First-principles data

Within PBEsol, Reuss's bound, as under hydrostatic pressure, PdCrO2 delafossite is found to have a bulk modulus of 164 GPa.

rynersonite (calcium metatantalate) was studied in HSE06, where its high-frequency dielectric constant ε_∞ equals 4.24.